Calculated properties

ErFeZn2 (R3m); r2SCAN meta-GGA; E_f: -0.24 eV per atom
LiCo2Rh (#6); r2SCAN meta-GGA; E_f: -0.05 eV per atom
ErNi2ScO5 (#2); r2SCAN+U; mean atomic volume: 10.7 Å³/atom
(100) V5GaSb2 surface (#140); r2SCAN meta-GGA; electron work function: 3.86 eV